{"formula": "BaLaZnNbO₆", "sg": "P1", "case": "F_{O} defect (site 3 of 6), sublattice concentration 1/24", "xc": "HISS", "remark": "doubtful: the cells may differ in a second way, such as a distortion that only some of them made, so their differences needn't come from the stated change", "calculated widest gap near the Fermi level [eV]": 3.174, "calculated gap between filled and empty levels [eV]": 2.481}